Simulation summary

| Crystal | Space group | System | Theory | Remark | Result |
|---|---|---|---|---|---|
| wurtzite cadmium sulphide | P63mc, #186 | +2% (10-10) biaxial strain, out-of-plane dimension fixed | SevenNet-l3i5+D3(BJ) (machine-learned potential) | - | elastic strain energy 7.738 meV per atom; mean in-plane stress σ_∥ (positive = tensile) 2.357 GPa |
| gallium(III) phosphide (GaP) | R-3m, #166 | (0001) biaxial strain, ε = +0.75% | DFT-PBE | - | elastic strain energy 1.362 meV per atom; mean in-plane stress σ_∥ (positive = tensile) 1.278 GPa |
| hexagonal-diamond germanium | - | +1.6% [11-20] uniaxial strain | DFT-PBE | - | elastic strain energy 1.886 meV per atom; stress along the uniaxial loading direction (positive for tension) 1.655 GPa |
| Hf2ZrNbO8 | Amm2 | +1.5% shear strain between [001] and [010] | PET-OMat-S (machine-learned potential) | - | elastic strain energy 0.226 meV per atom; shear stress 0.395 GPa |
| GeSi2N4 | R3m, #160 | -1.2% [1-100] uniaxial strain | CHGNet 0.3.0 (machine-learned potential) | - | elastic strain energy 1.353 meV per atom; stress along the uniaxial loading direction (positive for tension) -3.897 GPa |
| Hf2ZrTaO8 | Amm2, #38 | uniaxial ε_[010] = -4.5%, ε_⊥ = 0 | PET-OMat-S (machine-learned potential) | - | elastic strain energy 26.33 meV per atom; stress along the uniaxial loading direction (positive for tension) -17.57 GPa |
| Ti6IrAu | Pm-3, #200 | +1.5% [001] uniaxial strain | PET-MAD-S 1.6 (machine-learned potential) | - | elastic strain energy 1.774 meV per atom; stress along the uniaxial loading direction (positive for tension) 2.369 GPa |
| NiAgCu2 | P2, #3 | +4.5% (001) biaxial strain, out-of-plane dimension fixed | EAM (force field) | - | elastic strain energy 40.67 meV per atom; mean in-plane stress σ_∥ (positive = tensile) 9.777 GPa |
| Cd2SeTe | R3m, #160 | (0001) biaxial strain, ε = +1.5% | PET-OMat-S+D3(BJ) (machine-learned potential) | - | elastic strain energy 3.205 meV per atom; mean in-plane stress σ_∥ (positive = tensile) 1.069 GPa |
| NbMoN2 | P63/mmc | -3% biaxial strain in the (0001) plane | PET-OMAD-S (machine-learned potential) | - | elastic strain energy 40.04 meV per atom; mean in-plane stress σ_∥ (positive = tensile) -22.63 GPa |
| Si3Ge5 | Cm, #8 | +1.5% (001) biaxial strain, out-of-plane dimension fixed | DFT-PBEsol | - | elastic strain energy 5.587 meV per atom; mean in-plane stress σ_∥ (positive = tensile) 2.673 GPa |
| Mo2S3Se | P3m1 | +1% uniaxial strain along [11-20] | GFN1-xTB (tight binding) | doubtful: it relaxed to a cell whose proportions differ from the given one's by over 8% | elastic strain energy 0.758 meV per atom; stress along the uniaxial loading direction (positive for tension) 1.284 GPa |
| InGa2AlSe6 | R3 | +1.6% biaxial strain in the (0001) plane | PET-MAD-S 1.6 (machine-learned potential) | - | elastic strain energy 5.102 meV per atom; mean in-plane stress σ_∥ (positive = tensile) 2.233 GPa |
| vanadyl molybdate (VMoO5) | - | nanosheet, uniaxially strained in-plane by -2%, normal to a shortest lattice vector | SevenNet-l3i5 (machine-learned potential) | doubtful | elastic strain energy -0.331 meV per atom; σ_2D (uniaxial, tensile positive) 0.067 N/m |
| graphite (carbon) | P63/mmc, #194 | (0001) biaxial strain, ε = +1% | DFT (LDA) | - | elastic strain energy 6.785 meV per atom; mean in-plane stress σ_∥ (positive = tensile) 12.54 GPa |
| Al2Cu | P-3m1, #164 | (11-20) biaxial strain, ε = +3% | EAM (force field) | doubtful: it relaxed to a cell whose proportions differ from the given one's by over 8% | elastic strain energy 12.69 meV per atom; mean in-plane stress σ_∥ (positive = tensile) 4.097 GPa |
| bismuth sodium titanate (NaBiTi2O6) | C2/m, #12 | (100) biaxial strain, ε = -1% | CHGNet 0.3.0 (machine-learned potential) | - | elastic strain energy 1.121 meV per atom; mean in-plane stress σ_∥ (positive = tensile) -1.106 GPa |
| zinc blende indium(III) antimonide | - | (001) biaxial strain, ε = +3% | revTPSS | - | elastic strain energy 9.094 meV per atom; mean in-plane stress σ_∥ (positive = tensile) 1.512 GPa |
| Mg2SiGeN4 | Pc | -0.75% biaxial strain in the (010) plane | DFT-PBEsol | - | elastic strain energy 1.283 meV per atom; mean in-plane stress σ_∥ (positive = tensile) -2.394 GPa |
| Co4GeSi3 | R3, #146 | +1% [0001] uniaxial strain | DFT (LDA) | - | elastic strain energy 1.002 meV per atom; stress along the uniaxial loading direction (positive for tension) 3.020 GPa |
| molybdenum(VI) oxide (MoO3) | - | nanosheet, uniaxially strained in-plane by +1%, normal to a shortest lattice vector | MACE-MPA-0 (machine-learned potential) | - | elastic strain energy 0.294 meV per atom; σ_2D (uniaxial, tensile positive) 0.495 N/m |
| InAu7O4 | C2/m, #12 | (100) biaxial strain, ε = +2% | TPSS | - | elastic strain energy 0.753 meV per atom; mean in-plane stress σ_∥ (positive = tensile) 0.324 GPa |
| CsGaRe2O6 | P4/mmm, #123 | -3% (001) biaxial strain, out-of-plane dimension fixed | PET-OMat-S (machine-learned potential) | - | elastic strain energy 33.31 meV per atom; mean in-plane stress σ_∥ (positive = tensile) -13.89 GPa |
| ZrSiC2 | P63mc | +3% biaxial strain in the (0001) plane | PET-OMat-S+D3(BJ) (machine-learned potential) | - | elastic strain energy 21.34 meV per atom; mean in-plane stress σ_∥ (positive = tensile) 7.996 GPa |